First-principles data

Ba₂AuP in #225 by r²SCAN -> cell volume per atom 30.6 Å^3/atom
Y₄Hf₃O₁₂ in #2 by GGA-PBEsol -> cell volume per atom 12.9 Å^3/atom
V3C in Cmcm by r2SCAN+rVV10 -> cell volume per atom 10.7 Å^3/atom
IrRh₃Al₁₂ in #44 by GGA-PBEsol -> cell volume per atom 15.2 Å^3/atom
ScAgZn₂ in #225 by r²SCAN -> cell volume per atom 16.4 Å^3/atom
Cs₂AgCl in #63 by r²SCAN -> cell volume per atom 44.7 Å^3/atom
Mn₃Co in #194 by MEAM (force field) -> cell volume per atom 11.9 Å^3/atom
MgZnTe₂ in #6 by GGA-PBEsol -> cell volume per atom 30.6 Å^3/atom
Mo5S7SeTe2 in Cm by SevenNet-l3i5+D3(BJ) (machine-learned potential) -> cell volume per atom 18.8 Å^3/atom
Hf₄NiGe₄ in #12 by PET-OMat-S (machine-learned potential) -> cell volume per atom 17.4 Å^3/atom
Hf₃ZrMn₄Rh₄Ge₄ in #215 by SevenNet-l3i5 (machine-learned potential) -> cell volume per atom 14.9 Å^3/atom
Ga₂TeSe in #10 by r2SCAN+D3(BJ) -> cell volume per atom 27.6 Å^3/atom